DFT results

GaAlSe3 (gallium aluminum selenide) in Cmc21, free-standing 2D crystal, 1 monolayer; LDA (remark: doubtful: it includes the strain energy of another functional's geometry); formation energy -0.7 eV per atom
SrIn2SnO6 (strontium indium tin oxide) in R-3; HSE06; formation energy -1.9 eV per atom
ScAlO3 (scandium aluminum oxide) in P21/m; MACE-MPA-0 (machine-learned potential); formation energy -3.4 eV per atom
BaSrSnBiO6 in F-43m; MACE-MPA-0 (machine-learned potential); formation energy -2.1 eV per atom
Sr2MnBiO6 in C2/m; PBEsol; formation energy -2.1 eV per atom
Ca-Au-Ga compound CaAu5Ga2 in Immm; r2SCAN+SOC (remark: doubtful: it includes the strain energy of another functional's geometry); formation energy -0.4 eV per atom
ordered Zr0.75Ti0.25Se2 in R-3m, free-standing 2D crystal, 1 monolayer; rev-vdW-DF2 (remark: doubtful: it includes the strain energy of another functional's geometry); formation energy -1.2 eV per atom
La3PAs2 in Immm; LDA (remark: doubtful: it includes the strain energy of another functional's geometry); formation energy -1.5 eV per atom